- InB2Al4N7 (R3m): PET-MAD-S 1.6 (machine-learned potential) (remark: without LO-TO splitting) maximum zone-center phonon frequency (no LO-TO splitting) 1174 1/cm